1. orthorhombic Hf2ZrTiO8 (hafnium zirconium titanium oxide) in Cmm2, (010) surface plane, 10.2 Å film: PBE electron affinity 5.35 eV
2. CuBiOTe in P4/nmm, (100) surface, 8.1 Å film: PBE ⟨dNN⟩ 2.351 angstrom, slab thickness between the outermost nuclei 6.339 angstrom, smallest interatomic separation 2.128 angstrom
3. vanadium(IV) oxide, (100) film, about 11 Å thick, with Se for the outermost O: vdW-DF-C09 WF 5.19 eV
4. trigonal WSSe in P-3m1: MACE-MPA-0+D3(BJ) (machine-learned potential) ΔEf -0.76 eV atom⁻¹